Cu$_{2}$NaO$_{2}$ (space group Pnma, no. 62) / r2SCAN / energy of formation -1.00 eV per atom
BiMoS3 (space group P1) / r2SCAN+rVV10 / energy of formation -0.70 eV per atom
Al$_{4}$CoBi$_{7}$O$_{18}$ (space group P1, no. 1) / r2SCAN+rVV10 / energy of formation -1.95 eV per atom
P4S10 (space group Cc) / r2SCAN+D4 / energy of formation -0.18 eV per atom [experiment: P2S5 (P-1): formation enthalpy = -186 kJ/mol, or -0.275 eV/atom]
Mg5CrAs4 (space group C2/m) / r2SCAN+rVV10 / energy of formation -0.61 eV per atom
Cu3VO6 (space group P-1) / r2SCAN / energy of formation -1.32 eV per atom
Fe$_{8}$Si (space group R$\bar{3}$, no. 148) / r2SCAN / energy of formation -0.12 eV per atom
Nb$_{3}$N$_{2}$ (space group P6$_{3}$22, no. 182) / r2SCAN / energy of formation -0.95 eV per atom